At the LAK with a full core hole on r²SCAN geometries level, an O atom (neighbours Ga at 1.85 Å (which has 4 O), Zn at 1.87 Å (3 O), Ga at 2.13 Å (5 O), In at 2.28 Å (6 O)) in amorphous InGaZnO4 of low density (5.53 g/cm³) (defect-free, quenched sample 3, 1 eV broadening, energy scale calibrated to ZnO's measured peak) (remark: not checked against measurements; a learned potential made the glass) shows an O K-edge absorption cross section at the 1st of 2 peaks of 1.13 Mb and a cross section at the 2nd of 2 maxima in the O K-edge NEXAFS of 0.87 Mb.